optB88-vdW//rev-vdW-DF2 gives the reaction Mo((CH3)3CN)2(N(CH3)2)2(g) + 2 SiH3Cl(g) → MoSi2(s) + 2 (CH3)3CNH2(g) + 2 CH3NCH2(g) + H2(g) + 2 HCl(g) (remark: this method missed its lab check, putting depositions too far uphill) a reaction energy (electronic) of 1.37 eV, a Gibbs free energy of reaction at 200 °C and 1 bar partial pressure of each gas of -1.18 eV, a Gibbs free energy of reaction at 300 °C and 1 bar partial pressure of each gas of -1.71 eV and a Gibbs free energy of reaction at 400 °C and 1 bar partial pressure of each gas of -2.23 eV.
r2SCAN+rVV10//rev-vdW-DF2 gives the reaction Cu(dmap)2(g) + 2 Al(CH3)3(g) → Cu(s) + 2 Al(dmap)(CH3)2(g) + 2 CH3(g) (dmap: 1-dimethylamino-2-propoxide) (remark: this method missed its lab check, putting depositions too far uphill) a reaction energy (electronic) of -1.63 eV, a Gibbs free energy of reaction at 200 °C and 1 bar partial pressure of each gas of -2.16 eV, a Gibbs free energy of reaction at 300 °C and 1 bar partial pressure of each gas of -2.25 eV and a Gibbs free energy of reaction at 400 °C and 1 bar partial pressure of each gas of -2.34 eV.
r2SCAN+rVV10//rev-vdW-DF2 gives the reaction TiCl4(g) + 6 SiH2I2(g) → TiSi2(s) + 4 SiClI3(g) + 6 H2(g) (remark: this method missed its lab check, putting depositions too far uphill) a reaction energy (electronic) of 0.01 eV, a Gibbs free energy of reaction at 200 °C and 1 bar partial pressure of each gas of -1.19 eV, a Gibbs free energy of reaction at 300 °C and 1 bar partial pressure of each gas of -1.40 eV and a Gibbs free energy of reaction at 400 °C and 1 bar partial pressure of each gas of -1.62 eV.
optB88-vdW//rev-vdW-DF2 gives the reaction Ni(iPr-dad)2(g) + 42/5 chd(g) → Ni(s) + 42/5 C6H6(g) + 6 C2H4(g) + 4 HCN(g) + 52/5 H2(g) (chd: 1,3-cyclohexadiene, iPr-dad: 1,4-diisopropyl-1,4-diazabutadiene) (remark: this method missed its lab check, putting depositions too far uphill) a reaction energy (electronic) of 8.98 eV, a Gibbs free energy of reaction at 200 °C and 1 bar partial pressure of each gas of -6.92 eV, a Gibbs free energy of reaction at 300 °C and 1 bar partial pressure of each gas of -9.62 eV and a Gibbs free energy of reaction at 400 °C and 1 bar partial pressure of each gas of -12.35 eV.
RPBE//rev-vdW-DF2 predicts that the reaction Co(iPr-amd)2(g) → Co(s) + 2 CH3CN(g) + 5 C2H4(g) + 2 HCN(g) + 3 H2(g) (iPr-amd: N,N'-diisopropylacetamidinate) (remark: this method missed its lab check, putting depositions too far uphill) has a reaction energy (electronic) of 7.07 eV, a Gibbs free energy of reaction at 200 °C and 1 bar partial pressure of each gas of -2.53 eV, a Gibbs free energy of reaction at 300 °C and 1 bar partial pressure of each gas of -4.24 eV and a Gibbs free energy of reaction at 400 °C and 1 bar partial pressure of each gas of -5.94 eV.
rev-vdW-DF2 gives the reaction Ru(C6H6)(chd)(g) + 6 Al(C2H5)3(g) → RuAl6(s) + 2 C6H6(g) + 9 C2H4(g) + 9 C2H6(g) + H2(g) (chd: 1,3-cyclohexadiene) (remark: this method missed its lab check, putting depositions too far uphill) a reaction energy (electronic) of -2.09 eV, a Gibbs free energy of reaction at 200 °C and 1 bar partial pressure of each gas of -10.91 eV, a Gibbs free energy of reaction at 300 °C and 1 bar partial pressure of each gas of -12.61 eV and a Gibbs free energy of reaction at 400 °C and 1 bar partial pressure of each gas of -14.27 eV.
r2SCAN+rVV10//rev-vdW-DF2 gives the reaction 2 Ni(iPr-amd)2(g) + 7/2 [AlCl3]2(g) + 13/2 H2(g) → Ni2Al3(s) + 4 Al(iPr-amd)Cl2(g) + 13 HCl(g) (iPr-amd: N,N'-diisopropylacetamidinate) (remark: this method missed its lab check, putting depositions too far uphill) a reaction energy (electronic) of 5.12 eV, a Gibbs free energy of reaction at 200 °C and 1 bar partial pressure of each gas of 1.29 eV, a Gibbs free energy of reaction at 300 °C and 1 bar partial pressure of each gas of 0.51 eV and a Gibbs free energy of reaction at 400 °C and 1 bar partial pressure of each gas of -0.27 eV.
rev-vdW-DF2 predicts that the reaction 8/3 MoSi2(s) + Mo(C6H6)2(g) → 11/3 MoC(s) + 16/3 SiC(s) + 3 CH4(g) (remark: this method missed its lab check, putting depositions too far uphill) has a reaction energy (electronic) of -5.93 eV, a Gibbs free energy of reaction at 200 °C and 1 bar partial pressure of each gas of -7.23 eV, a Gibbs free energy of reaction at 300 °C and 1 bar partial pressure of each gas of -7.42 eV and a Gibbs free energy of reaction at 400 °C and 1 bar partial pressure of each gas of -7.61 eV.
optB88-vdW//rev-vdW-DF2 predicts that the reaction Ni(dmap)2(g) + 3 Al(CH3)3(g) → NiAl(s) + 2 Al(dmap)(CH3)2(g) + 5 CH3(g) (dmap: 1-dimethylamino-2-propoxide) (remark: this method missed its lab check, putting depositions too far uphill) has a reaction energy (electronic) of 3.54 eV, a Gibbs free energy of reaction at 200 °C and 1 bar partial pressure of each gas of 1.37 eV, a Gibbs free energy of reaction at 300 °C and 1 bar partial pressure of each gas of 1.00 eV and a Gibbs free energy of reaction at 400 °C and 1 bar partial pressure of each gas of 0.63 eV.
RPBE//rev-vdW-DF2 predicts that the overall Pt(s) deposition reaction from Pt(CH<sub>2</sub>CHCH<sub>2</sub>)<sub>2</sub>(g) and H<sub>2</sub>O<sub>2</sub>(g), releasing 2 CH<sub>2</sub>CCH<sub>2</sub>(g) and 2 H<sub>2</sub>O(g) (remark: this method missed its lab check, putting depositions too far uphill) has a reaction energy (electronic) of -1.59 eV, a Gibbs free energy of reaction at 200 °C and 1 bar partial pressure of each gas of -3.33 eV, a Gibbs free energy of reaction at 300 °C and 1 bar partial pressure of each gas of -3.65 eV and a Gibbs free energy of reaction at 400 °C and 1 bar partial pressure of each gas of -3.98 eV.
r2SCAN+rVV10//rev-vdW-DF2 predicts that the gas-to-solid reaction forming one W(s) from WCl<sub>5</sub>(g) and 5/4 CH<sub>3</sub>OH(g), with 5/4 CO(g) and 5 HCl(g) as by-products (remark: this method missed its lab check, putting depositions too far uphill) has a reaction energy (electronic) of 3.00 eV, a Gibbs free energy of reaction at 200 °C and 1 bar partial pressure of each gas of -0.03 eV, a Gibbs free energy of reaction at 300 °C and 1 bar partial pressure of each gas of -0.55 eV and a Gibbs free energy of reaction at 400 °C and 1 bar partial pressure of each gas of -1.07 eV.
optB88-vdW//rev-vdW-DF2 predicts that the reaction Ru(chd)(CO)3(g) + O3(g) → Ru(s) + C6H6(g) + 3 CO2(g) + H2(g) (chd: 1,3-cyclohexadiene) (remark: this method missed its lab check, putting depositions too far uphill) has a reaction energy (electronic) of -8.32 eV, a Gibbs free energy of reaction at 200 °C and 1 bar partial pressure of each gas of -10.17 eV, a Gibbs free energy of reaction at 300 °C and 1 bar partial pressure of each gas of -10.53 eV and a Gibbs free energy of reaction at 400 °C and 1 bar partial pressure of each gas of -10.87 eV.